Simulation summary

Formula	Space group	Theory	Computed energy gap [eV]
BaLaCd2Ge2	P-3m1	r²SCAN	0.00